DFT results

DFT (PBEsol) predicts that monoclinic In₃PS₃ in Cm has a calculated band gap of 0.54 eV.

r2SCAN meta-GGA gives tetragonal BaCuP in I4₁md a calculated band gap of 0.39 eV.

DFT (PBEsol) gives tetragonal ordered Mg₀.₂₅Cd₀.₂₅Zn₀.₅ in I4/mmm a calculated band gap of 0.00 eV.

r2SCAN+D3(BJ)-ATM gives tetragonal scheelite BiVO₄ ((001) in-plane biaxial strain of +2%) a calculated band gap of 2.41 eV.